{"compound": "amorphous InGaZnO4 generated with a cooling rate of 270 K/ps", "system": "In atom (neighbours O at 2.02, 2.08, 2.10, 2.27 and 2.35 Å; nearest metal In at 3.28 Å; 6.81 Å from the defect) at an O vacancy holding one H (charge 0; as H on metal; the missing O was bonded to 2 In and 1 Zn; nearest metals In at 1.8 Å, In at 2.0 Å, In at 2.6 Å, Ga at 3.2 Å and Ga at 3.3 Å)", "method": "HSE06 on r2SCAN geometries", "remark": "a learned potential made the glass; this form is never the stable one in HSE06", "net s spin on the atom (in its PAW sphere) [electrons]": 0.002, "net p spin on the atom (in its PAW sphere) [electrons]": 0.001, "net d spin on the atom (in its PAW sphere) [electrons]": 0.000}